Computed values

Q: What does r2SCAN+rVV10 give for bismuth trioxide (Pa-3)?
A: The magnetic moment is 0.00 μB/atom.

Q: What does DFT-HSE06 give for potassium bismuthate (P-3c1)?
A: The magnetic moment is 0.00 μB/atom.

Q: What does r2SCAN+U give for Fe12SbO4(PO4)7 (P1)?
A: The magnetic moment is 0.00 μB/atom.

Q: What does DFT-HSE06 give for TlCu9MgMnSb4S13 (C2)?
A: The magnetic moment is 0.17 μB/atom.

Q: What does DFT-r2SCAN give for TlBi4Sb3I22 (P-1)?
A: The magnetic moment is 0.00 μB/atom.

Q: What does DFT-r2SCAN give for Y2TcRh5B2 (I4/mmm)?
A: The magnetic moment is 0.20 μB/atom.

Q: What does r2SCAN+D4 give for Pa3GeSe2 (Immm)?
A: The magnetic moment is 0.00 μB/atom.

Task: estimate the DFT-r2SCAN result for Mn2As (Pm) (remark: the magnetic order is undecided).
Answer: magnetic moment 0.00 μB/atom